The neutral Zn_Sn defect in SnZn2Se4 [P-42m] (28-atom cell, from the pure elements) was studied in optB88-vdW (remark: doubtful: it includes the strain energy of another functional's geometry), where its defect formation enthalpy ΔH_f equals 1.17 eV.

The Re_Si defect in wurtz-stannite Cu2MgSiSe4 (1 in 4) was studied in MS-B86bl (remark: doubtful), where its calculated width of the largest electronic gap close to E_F equals 0.349 eV.

The Hf_Ga defect in spinel Ga2ZnO4 [Fd-3m] (1 in 8) was studied in PET-OMat-S (machine-learned potential), where its substitution energy E_sub equals -2.56 eV.

The (0001) surface of TiMo4 [R-3m] (18.1 Å film) was studied in DFT-HSE06, where its calculated bandgap energy equals 0.00 eV.

Ga4Co5Ge [P4/mmm] was studied in DFT-r2SCAN, where its near-Fermi-level density of states (DOS, window half-width ≈ 0.2 eV) equals 0.414 states/eV per atom, its spin polarization near the Fermi level equals 31.17 % and its maximum site-projected spin moment equals 0.774 μB.

The neutral V_Au defect in AlAuPd4 [C2/m] (36-atom cell) was studied in DFT-HSE06, where its near-Fermi-level density of states (DOS, window half-width ≈ 0.4 eV) equals 0.330 states/eV per atom.

Within PET-OMat-S (machine-learned potential), ThCs2I2Br4 [I4/mmm] is found to have an ω_max(Γ) of the simulation cell of 181.9 cm-1.

Within DFT-r2SCAN, pyrite-type SiN2 (001) (4.4 Å film) is found to have an absorbed-to-incident intensity ratio I_abs/I_0 at 589 nm (free-standing film) of 0.000 % and an absorbed-to-incident intensity ratio I_abs/I_0 at 193 nm (free-standing film) of 4.774 %.

The neutral V_Ge defect (next to 5 Ge, 3 Mo and 2 Ti) in MoTiGe4 [C2/m] (36-atom cell, from the pure elements) was studied in MACE-MPA-0 (machine-learned potential), where its defect formation enthalpy ΔH_f equals 1.05 eV.

Within DFT-HSE06, the Br_S defect (site 1 of 4) in HgCdSSe [Cm] (1 in 8) (remark: doubtful: it includes the strain energy of another functional's geometry) is found to have a substitution energy E_sub of 0.21 eV.

Sr2SbBr (101) [I4_1/amd] (11.6 Å film) was studied in DFT (LDA), where its ionization potential equals 2.79 eV.

The neutral O_i defect in SnMnCa2Se4 [P2/m] (32-atom cell) was studied in BEEF-vdW, where its net spin magnetisation per cell equals 20 μB and its maximum site-projected spin moment equals 4.370 μB.

Within optB88-vdW, the Se_S defect (site 4 of 8) in WNbTa2S8 [P3m1] (1 in 32) (remark: doubtful: it includes the strain energy of another functional's geometry) is found to have a substitution energy E_sub of 0.74 eV.

ZnCuMg6 [I4/mmm] was studied in DFT-HSE06, where its calculated bandgap energy equals 0.00 eV.

Within DFT-HSE06, the neutral V_Ca defect (13-fold site) in Bi3Ca9N2 [P-3m1] (28-atom cell) is found to have a near-Fermi-level density of states (DOS, window half-width ≈ 0.4 eV) of 0.079 states/eV per atom.

AlCoTaLi (110) [F-43m] (16.6 Å film) was studied in HISS, where its vacuum work function equals 3.50 eV.

The neutral V_Ni defect (site 1 of 2) in Ni6RhFe [P-6m2] (24-atom cell) was studied in DFT-r2SCAN, where its near-Fermi-level density of states (DOS, window half-width ≈ 0.4 eV) equals 0.905 states/eV per atom, its spin polarization near the Fermi level equals -62.96 %, its net spin magnetisation per cell equals 25.49 μB and its maximum site-projected spin moment equals 3.275 μB.

Mo2TaTi (110) [P4mm] (8.9 Å film) was studied in DFT-r2SCAN, where its near-Fermi-level density of states (DOS, window half-width ≈ 0.2 eV) equals 0.933 states/eV per atom.

Co substituting for Ni in NiAl2O4 [Fd-3m] (25% Co) was studied in AM05, where its spin polarization near the Fermi level equals -99.86 %, its net spin magnetisation per cell equals 9 μB and its maximum site-projected spin moment equals 2.644 μB.

Within DFT-HSE06, the neutral V_C defect (next to 3 Hf and 3 Zr) in Hf3ZrC2Sn2 [P3m1] (32-atom cell) is found to have a near-Fermi-level density of states (DOS, window half-width ≈ 0.4 eV) of 0.359 states/eV per atom.

K3TeH [Pm-3m] was studied in DFT-HSE06, where its calculated width of the largest electronic gap close to E_F equals 3.874 eV and its calculated E_LUMO − E_HOMO equals 3.874 eV.

Within HSEsol, Pt2ScY (110) [Fm-3m] (4.8 Å film) (remark: doubtful: it includes the strain energy of another functional's geometry) is found to have a surface energy per unit area of 1.12 J m⁻².

Within DFT-PBEsol, the Na_La defect in fergusonite NbLaO4 (1 in 4) is found to have a substitution energy E_sub of 9.37 eV.

Within HISS, the Hf_Ti defect (12-fold site) in Ga2CuTi6 [P-62m] (1 in 18) is found to have a near-Fermi-level density of states (DOS, window half-width ≈ 0.4 eV) of 0.676 states/eV per atom.